First-principles data

NbSb3O7 in P-1, no. 2 by r2SCAN+rVV10 → bulk elastic modulus 41 GPa
YGeH in Cmcm, no. 63 by r2SCAN → bulk elastic modulus 84 GPa
Cd4GeSe6 in Cc, no. 9 by r2SCAN → bulk elastic modulus 35 GPa
Pd5Ge in C2/m, no. 12 by r2SCAN+rVV10 → bulk elastic modulus 181 GPa
Li4CoTeO6 in C2 by r2SCAN+U → bulk elastic modulus 96 GPa
Pt3AuBi8 in R-3, no. 148 by r2SCAN → bulk elastic modulus 85 GPa
Ba3NiIr2O9 in P63/mmc, no. 194 by r2SCAN → bulk elastic modulus 114 GPa
defect chalcopyrite ZnAl2Te4 by r2SCAN+rVV10 → bulk elastic modulus 37 GPa